Crystal  Symmetry  Case  Theory  Remark  Result
amorphous multicomponent oxide with In, Ga and Zn cations in a mole ratio of 3:1:1  -  O atom (neighbours Ga at 1.90 Å (which has 4 O), In at 2.08 Å (5 O), In at 2.19 Å (6 O); 2.47 Å from the defect) at interstitial H (charge -1; as H on metal; nearest metals Zn at 1.6 Å, Ga at 1.8 Å, In at 3.1 Å, In at 3.3 Å and In at 3.3 Å)  LAK ΔSCF on r2SCAN geometries  not checked against measurements; a learned potential made the glass; usually not the lowest form at this charge; without the cell's charged background, about 0.2 eV higher per unit of positive charge  O 1s core-level binding energy shift relative to the O average in the defect-free film -0.63 eV
Ga_Si near the a-SiO2/a-InGaZnO4 interface  -  within a-SiO2, 5.7 Å beyond interface 1, first shell of 4 O  HSE  one site in one model; this method missed its lab check  unrelaxed trap level (0 → -1, initial-state geometry) above the valence band top of amorphous InGaZnO4 2.53 eV; Franck-Condon relaxation energy in charge state -1 after the vertical transition from 0 1.82 eV; ΔQ between the relaxed geometries of charge states 0 and -1 5.1 amu^½ Å
sapphire (Al2O3)  -  F-N pair (F_O–N_O), charge +1, spin 1/2, about C1 symmetry, nucleus: Al with 4 O at 1.78 to 1.94 Å and 1 N at 1.88 Å, 1.88 Å from the atom with the most spin  HSE  the isotropic part lacks core polarization  ²⁷Al Fermi contact coupling A_iso -28.5 MHz; ²⁷Al dipolar hyperfine coupling b (A∥ = a_iso + 2b) 1.38 MHz
amorphous multicomponent oxide with In, Ga and Zn cations in a mole ratio of 5:1:6  -  interstitial H (charge 0; as H on metal; nearest metals Zn at 1.6 Å, Zn at 1.8 Å, Zn at 2.4 Å, Zn at 3.2 Å and Zn at 3.3 Å)  HSE  not checked against measurements; a learned potential made the glass; the structure isn't a minimum in HSE06  negative-U indicator E(q) − [E(q+1) + E(q−1)]/2, positive if this form is never stable, counting only the hydride at -1 2.71 eV
adsorbed Al 3-mer on O-modified Mo(110) (2×1 adlayer, θ = 1/2, threefold-coordinated sites)  -  lowest-energy configuration found, surface reaction allowed  RPBE  the same calculation in r2SCAN+rVV10 missed its lab check; it reacts with the surface, and a lower structure may well be missing  binding energy per atom relative to isolated adatoms (positive = bound) 0.66 eV; formation energy per atom with respect to bulk metal -0.29 eV; Eb/n relative to isolated gas-phase atoms (positive = bound) 3.44 eV
monoclinic HfO2  -  La-S pair (La_Hf–S_O), 0 charge state, spin-1/2, at the O site with 3 Hf neighbors at an average distance of 2.08 Å, near-C1 symmetry  r2SCAN on HSE06 geometries  this charge is never the stable one  total spin population on the Hf atoms 0.00 electrons; total spin population on the La atoms 0.03 electrons; total spin population on the O atoms 0.44 electrons; total spin population on the S atoms 0.53 electrons
OH-terminated α-cristobalite SiO2(101) with 4.9 OH nm⁻² as single silanols  -  reaction O-AlMe(OH)* + H2O → O-Al(OH)2* + CH4 (co-reactant's ligand exchange; following O-H* + AlMe3 → O-AlMe2* + CH4 and then O-AlMe2* + H2O → O-AlMe(OH)* + CH4; the grafted Al is bonded to one O and one OH of the surface), periodic cell with a 1.63 nm² cross section  transition-state theory on HSE06-D3(BJ)//r2SCAN+rVV10 with a CCSD(T) cluster correction  r2SCAN+rVV10 missed its lab check on barriers  common logarithm of the rate coefficient in s⁻¹ for reaction from the adsorbed state at T = 400 °C 2.1
a-InGaZnO4 obtained at a quenching rate of 3 K ps⁻¹  -  Zn atom (bonded to 4 O; 3.87 Å from the defect) at interstitial H (charge -1; as a hydroxyl; nearest metals Ga at 2.4 Å, Zn at 2.4 Å, In at 2.5 Å, In at 2.8 Å and Ga at 3.3 Å)  HSE06 on r2SCAN geometries  such values missed their lab check; a learned potential made the glass; it may ionize in a larger cell; metals trap two of the electrons, and in HSE06 such forms are almost never as stable as charge +1; includes a lasting rearrangement of the glass; the sign means little, as η is near 1  ⁶⁷Zn C_Q 24.5 MHz
TiC  Fm-3m  interstitial I, most stable site, I takes a site of C and pushes that atom out, I next to 6 Ti and 13 C, host C displaced off the lattice sites, I taken from I2 gas  RPBE on rescaled r2SCAN geometries  not checked against measurements; the small cell strains the interstitial, raising its energy  solution energy E_sol excluding zero-point energy 9.41 eV; solution energy E_sol with r²SCAN ZPE 9.45 eV
m-ZrO2  -  Ti-vacancy pair (Ti_Zr–Va_O), charge 0, spin 1, on the O site with 3 Zr at a mean 2.09 Å, about C1 symmetry, nucleus: O with 2 Zr at 2.03 to 2.09 Å and 1 Ti at 2.04 Å, 2.04 Å from the atom with the most spin  r2SCAN on HSE06 geometries  -  CQ(¹⁷O) 0.99 MHz; integrated spin magnetization in the atom's Voronoi volume 0.028 electrons
gaseous AsH2(OtBu)  -  name: (tert-butoxy)arsine  binary-encounter-Bethe (BEB) theory on Hartree-Fock orbitals with an ωB97M-V threshold  this method missed its lab check  peak electron-impact total ionization cross section (TICS) 16.1 Å²
hafnium zirconium oxide HfZrO4  Pc, monoclinic  Ta-Y pair (Ta_Hf–Y_Zr), chemically ordered alloy, most stable configuration at every charge state  DD-r2SCAN  not checked against measurements  ΔV_rel (q = -1, EF = EV) 5.4 Å3; charge-state -1 relaxation volume, Fermi level pinned to the conduction band edge 3.3 Å3